First-principles data

DFT-PBEsol run on Mo2RuNi (space group I4/mmm) finished: resistivity times mean free path, ρλ (mean over directions) = 7.555 10⁻¹⁶ Ω m², resistivity times mean free path, ρλ (in the basal plane) = 6.868 10⁻¹⁶ Ω m², resistivity times mean free path, ρλ (along c) = 9.444 10⁻¹⁶ Ω m², Poisson's ratio (Hill average) = 0.298, longitudinal speed of sound in a polycrystal = 6.554 km/s, transverse speed of sound in a polycrystal = 3.513 km/s
DFT-PBEsol run on trigonal NbVN2 (space group P3m1, trigonal) finished: resistivity times mean free path, ρλ (mean over directions) = 15.03 10⁻¹⁶ Ω m², resistivity times mean free path, ρλ (in the basal plane) = 14.61 10⁻¹⁶ Ω m², resistivity times mean free path, ρλ (along c) = 15.95 10⁻¹⁶ Ω m², Poisson's ratio (Hill average) = 0.422, longitudinal speed of sound in a polycrystal = 6.976 km/s, transverse speed of sound in a polycrystal = 2.568 km/s
DFT-PBEsol run on BaSrAuZn (space group R3m) finished: resistivity times mean free path, ρλ (mean over directions) = 18.09 10⁻¹⁶ Ω m², resistivity times mean free path, ρλ (in the basal plane) = 15.99 10⁻¹⁶ Ω m², resistivity times mean free path, ρλ (along c) = 24.53 10⁻¹⁶ Ω m², Poisson's ratio (Hill average) = 0.331, longitudinal speed of sound in a polycrystal = 2.306 km/s, transverse speed of sound in a polycrystal = 1.159 km/s
DFT-PBEsol run on tetragonal Hf2AgIn (space group P4/mmm, tetragonal) finished: resistivity times mean free path, ρλ (mean over directions) = 11.77 10⁻¹⁶ Ω m², resistivity times mean free path, ρλ (in the basal plane) = 9.790 10⁻¹⁶ Ω m², resistivity times mean free path, ρλ (along c) = 19.79 10⁻¹⁶ Ω m², Poisson's ratio (Hill average) = 0.316, longitudinal speed of sound in a polycrystal = 3.886 km/s, transverse speed of sound in a polycrystal = 2.016 km/s